We ran r2SCAN+rVV10 on a free-standing (111) slab of polar orthorhombic (Pca21) HfO<sub>2</sub> with 6 cation layers (polar axis c, with 1 × (OH⁻ added on the positive face and H⁺ added on the negative face), doped with 2 Gd for Hf and 1 O vacancy per 45 Å² cell, dopants in the outermost cation layer at the polarization's negative face) (remark: not checked against measurements; includes a lasting rearrangement of the host) and found that its ⟨ECoN⟩ of Gd is 5.85, its mean distance from Gd to its bonded neighbours is 2.293 Å, its mean QTAIM charge of Gd is 2.12 e, its Gd–Gd NN distance is 3.51 Å, its min. V_O–Gd spacing is 1.83 Å and its bond-vector change averaged over bonds far from the dopants is 0.00 Å.